Computed values

When C6H10Cl4N4Pt (P-1) (at 0.5 GPa) is calculated with HSE06+D3, the longest Cl–neighbour distance in the first coordination sphere is 2.300 angstrom and the relative change in volume ΔV/V0 is -3.691 %. We ran rVV10 on C14H30Cl2N4O8 (P1) (at 2 GPa) and found that its longest Cl–neighbour distance in the first coordination sphere is 1.496 angstrom and its relative change in volume ΔV/V0 is -7.848 %. We ran PBEsol on LiSn2Cl5 (P1) (+1% biaxial strain in the (001) plane) and found that its longest Cl–neighbour distance in the first coordination sphere is 3.095 angstrom and its relative change in the (001) interplanar spacing is -0.398 %. We ran r²SCAN+rVV10 on Cl2O2Pb2Zn (C2/m) (+1.5% biaxial strain in the (001) plane) and found that its longest Cl–neighbour distance in the first coordination sphere is 2.681 angstrom and its relative change in the (001) interplanar spacing is -1.560 %. We ran r²SCAN+rVV10 on Ge4Zn2O4Br3Cl (P1) and found that its longest Cl–neighbour distance in the first coordination sphere is 2.439 angstrom. We ran r²SCAN+D3(BJ) on eriochalcite (Cl2CuH4O2) (at 7.5 GPa) and found that its longest Cl–neighbour distance in the first coordination sphere is 2.285 angstrom and its relative change in volume ΔV/V0 is -16.30 %. When C6H8Cl6Cu2N4 (P-1) is calculated with r²SCAN+D3(BJ) (remark: not the ground state), the longest Cl–neighbour distance in the first coordination sphere is 2.640 angstrom. We ran HSE06 on K2PbCl4 (potassium lead chloride) (C2/m) (-0.8% biaxial strain in the (001) plane) and found that its longest Cl–neighbour distance in the first coordination sphere is 3.312 angstrom and its relative change in the (001) interplanar spacing is 0.632 %. We ran HSE06+D3 on C18H4Cl4N4S4 (P-1) and found that its longest Cl–neighbour distance in the first coordination sphere is 1.706 angstrom. We ran r²SCAN+D3(BJ) on C2Cl16Si6 (P-1) (at 1.5 GPa) and found that its longest Cl–neighbour distance in the first coordination sphere is 2.028 angstrom and its relative change in volume ΔV/V0 is -8.931 %. When C6H16Al2Cl4N2 (P-1) (at 1.5 GPa) is calculated with r²SCAN+D3(BJ), the longest Cl–neighbour distance in the first coordination sphere is 2.109 angstrom and the relative change in volume ΔV/V0 is -9.053 %. When CrSCl (Pmmn) (+1% biaxial strain in the (001) plane) is calculated with rev-vdW-DF2, the longest Cl–neighbour distance in the first coordination sphere is 2.365 angstrom and the relative change in the (001) interplanar spacing is -1.132 %. We ran r²SCAN+D3(BJ) on ClISc (P1) (-1.5% biaxial strain in the (001) plane) and found that its longest Cl–neighbour distance in the first coordination sphere is 2.756 angstrom and its relative change in the (001) interplanar spacing is 0.881 %. We ran HSE06+D3 on Br2Cl4HOs (C2/m) (-2% biaxial strain in the (100) plane) and found that its longest Cl–neighbour distance in the first coordination sphere is 2.270 angstrom and its relative change in the (100) interplanar spacing is 0.935 %. We ran r²SCAN+D3(BJ) on C18H18Cl2N2O2 (P-1) (-1% biaxial strain in the (010) plane) and found that its longest Cl–neighbour distance in the first coordination sphere is 1.743 angstrom and its relative change in the (010) interplanar spacing is 0.570 %. When C2HCl5 (Pnma) (+1.6% uniaxial strain along [001]) is calculated with r²SCAN+D3(BJ), the longest Cl–neighbour distance in the first coordination sphere is 1.777 angstrom. When C10H6Cl2N2O4 (P-1) (-1% biaxial strain in the (001) plane) is calculated with r²SCAN+D3(BJ), the longest Cl–neighbour distance in the first coordination sphere is 1.721 angstrom. We ran HSE06+D3 on C6Al2Cl10N2S4 (P-1) and found that its longest Cl–neighbour distance in the first coordination sphere is 2.169 angstrom. When BrCa4ClH6 (C2/m) (-1.5% uniaxial strain along [010]) is calculated with HSE06, the longest Cl–neighbour distance in the first coordination sphere is 3.345 angstrom and the mean transverse strain ε_trans is 0.439 %. When Br3ClV (Pmn2_1) (at 2 GPa) is calculated with r²SCAN+D3(BJ), the longest Cl–neighbour distance in the first coordination sphere is 2.132 angstrom and the relative change in volume ΔV/V0 is -13.37 %. We ran r²SCAN+D3(BJ) on C12H11Cl3CoN6 (P-1) (at 1 GPa) and found that its longest Cl–neighbour distance in the first coordination sphere is 2.515 angstrom and its relative change in volume ΔV/V0 is -6.055 %. We ran rVV10 on C38H40Cl6N6O2S2 (P-1) (at 2 GPa) and found that its longest Cl–neighbour distance in the first coordination sphere is 1.786 angstrom and its relative change in volume ΔV/V0 is -10.01 %. When BiBrClO4SbSr2 (Pm) (at 2 GPa) is calculated with HSE06, the longest Cl–neighbour distance in the first coordination sphere is 3.071 angstrom and the relative change in volume ΔV/V0 is -4.748 %. We ran HSE06 on Sr2CaMgCl8 (Cmmm) (+2% biaxial strain in the (100) plane) and found that its longest Cl–neighbour distance in the first coordination sphere is 2.984 angstrom and its relative change in the (100) interplanar spacing is -1.089 %.